Simulation summary

ωB97M-V/SMD//B3LYP-D4 with no outer waters run on [Hf(C6H12NO3)(OH)(H2O)2] dissolved in water, capped octahedral, singlet, ligand bound by 3 alcohol O and 1 amine N; ligand, in any protonation state: triethanolamine finished: lowest Wiberg bond order from Hf to the ligand's alcohol O = 0.67, highest Wiberg bond order from Hf to the ligand's alcohol O = 0.75, Wiberg bond index (WBI) for Hf–N(amine) = 0.28, bond order between hafnium and coordinated OH⁻ from Wiberg analysis = 0.67, lowest Hf–OH2 Wiberg bond index = 0.26, max. WBI(Hf–OH2) = 0.27